Computed values

BEEF-vdW run on Si3GeC4 (space group Cm) finished: computed E_gap = 2.2 eV